{"compound": "SnPbYI₇", "space_group": "Cm", "method": "GGA-PBEsol", "bulk modulus B [GPa]": 12}